{"compound": "a shorted capacitor of polar (Pca21) Hf0.5Zr0.5O2 (001) between W(110) electrodes", "system": "8 cation planes thick, ordered alloy, bcc W strained to fit the film, abrupt single-domain model, polarization counted from cubic fluorite, with Mo in place of all the outermost cations and 1 O added for each outermost cation at its top interface", "method": "TASK on r2SCAN+rVV10 geometries", "remark": "not checked against measurements; sensitive to spin", "Δ[(φ_n,top + φ_n,bottom)/2] between polarization states (up − down) [eV]": -0.24}
{"compound": "wurtzite Al0.67Sc0.33N(0001) thin-film capacitor with its top and bottom Mo(110) electrodes shorted together", "system": "8 cation planes thick, ordered alloy with zigzag chains of the rarer cation, bcc Mo strained to fit the film, abrupt single-domain model, with Pt in place of the metal of the electrode's first plane at its top interface", "method": "TASK on r2SCAN+rVV10 geometries", "remark": "not checked against measurements; an electrode reconstructed", "Δ[(φ_n,top + φ_n,bottom)/2] between polarization states (up − down) [eV]": -0.37}
{"compound": "zero-bias MIM junction of FE HfO2(001) (Pca2_1) with W(110) on both sides", "system": "8 cation planes thick, bcc W strained to fit the film, abrupt single-domain model, polarization counted from cubic fluorite, with 1/2 O removed and 1/2 N added for each outermost cation at its top interface", "method": "LDA on r2SCAN+rVV10 geometries", "remark": "not checked against measurements", "Δ[(φ_n,top + φ_n,bottom)/2] between polarization states (up − down) [eV]": -0.46, "energy difference between polarization states (up minus down) [J/m^2]": 0.04}
{"compound": "a shorted capacitor of tetragonal (P4mm) PbZr0.5Ti0.5O3 (001) between Ag(001) electrodes", "system": "16 cation planes thick, ending in (Zr,Ti)O2 below and PbO above, ordered alloy, fcc Ag strained to fit the film, single domain", "method": "TASK on r2SCAN+rVV10 geometries", "remark": "not checked against measurements; sensitive to the k-mesh; an interface reacted", "Δ[(φ_n,top + φ_n,bottom)/2] between polarization states (up − down) [eV]": 0.76}